Calculated properties

crystal  space group  system  theory  remark  surface energy [J/m2]
rhombohedral Sc₄Pd₂Ag  R-3m  (0001)-oriented surface, 14.8 Å film  HSE06  doubtful: it includes the strain energy of another functional's geometry  1.07
SrCa2Ga  P4/mmm  (110) surface, 5.3 Å film  r2SCAN  -  0.49
Cu2CdSiS2Se2  Fmm2  (110) surface, 8.3 Å film  r2SCAN  -  0.68
tetragonal Co₂AgCu  I4/mmm  (100)-oriented surface, 3.6 Å film  r2SCAN  -  1.56